Crystal  Case  Functional  Remark  Result
α-AlF<sub>3</sub>(11-20) surface  reaction Al(acac)* + F* + Sn(acac)2(g) → Al(acac)2* + SnF(acac)(g) at a top Al atom (originally bonded to 5 F), A = 1.39 nm² per surface cell  ωB97M-V//r²SCAN+rVV10  not checked against measurements; a state may be metastable  ΔE<sub>uptake</sub> of the ligand -0.62 eV
clean (110) surface of tungsten  reaction APTES → Si(OEt)2(C3H8N)* + OEt* (APTES = (3-aminopropyl)triethoxysilane), slab cell with a surface area of 1.13 nm²  r²SCAN+rVV10  this method missed its lab check on barriers  apparent barrier (transition state vs. separated reactants) -2.99 eV; largest barrier from a minimum on the path itself 0.23 eV